[SG4] CaMgS2 [Cmcm], (001) surface, 10.9 Å film: surface energy σ = 0.32 J/m2
[r2SCAN meta-GGA] orthorhombic MoPd₇Rh [No. 42]: D_calc = 11.80 g/cm3, mean nearest-neighbour (NN) spacing = 2.664 Å, unit-cell edge length a = 3.859 Å, cell length b = 11.76 Å, c lattice constant = 11.72 Å, average bond length from Pd to its 12 closest atoms = 2.763 Å
[r2SCAN meta-GGA] scheelite-type calcium molybdate, Lu_Ca, 12.5% Lu doping: unit-cell edge length a = 5.204 Å, c lattice constant = 11.32 Å, average nearest-neighbor distance at the 8-coordinate dopant site = 2.335 Å, relative change in mean atomic volume = -1.436 %
[HSE06 hybrid DFT] tetragonal PtNi₃CuAl₃ [No. 99], Ag_Pt, 1 in every 4 substituted: average DOS within approximately ±0.4 eV of the Fermi level = 0.277 states/eV per atom
[HSE06 hybrid DFT] Sr2CaGeTe4 [P2/m]: unit-cell edge length a = 7.915 Å, cell length b = 4.552 Å, c lattice constant = 7.903 Å, D_calc = 4.936 g/cm3, mean nearest-neighbour (NN) spacing = 3.163 Å, average bond length from Ge to its 6 closest atoms = 3.099 Å
[SevenNet-0 (machine-learned potential)] tetragonal Ti₄RuFe₃ [No. 123]: enthalpy of formation = -0.53 eV atom⁻¹
[r2SCAN meta-GGA] rhombohedral Hg₂Zn₅S₆Te [No. 160], V_Zn⁰ (site 5 of 5), 42-atom supercell: average outward breathing displacement of the defect's nearest neighbours = -0.222 Å, maximum atomic displacement in the host lattice = 0.283 Å
[HSE12] trigonal CoCuSnBi(112̄0) surface [No. 156], slab thickness = 8.1 Å: average DOS within approximately ±0.2 eV of the Fermi level = 0.410 states/eV per atom